With RPBE ΔSCF on r2SCAN+rVV10 geometries, we obtain for a surface Ir atom (bonded to H and 9 Ir; 1.2 Å below the adsorbate-free surface's top heavy atom) beside intact adsorbed SiH2(NMe2)2 on Ir(111), with a quarter layer of O in fcc hollows (2×2) (coverage 0.98 per nm²) (remark: its lab check passed, but had no case like this; at best metastable, as a reacted form is lower) an Ir 4f7/2 binding energy (referenced to the Fermi level, calibrated to one measured line) of 60.44 eV and a XPS chemical shift of Ir 4f7/2 from the substrate component of -0.36 eV.